Computed values

* MgZnS2 [Pmc21]: WC (remark: doubtful: it includes the strain energy of another functional's geometry) energy relative to the R3m phase -10.09 meV/atom
* CsRbTlInTe₂ [No. 6]: PET-OMat-S (machine-learned potential) aggregate shear-wave velocity VS 0.840 km/s, Debye temperature from elastic constants 78.43 K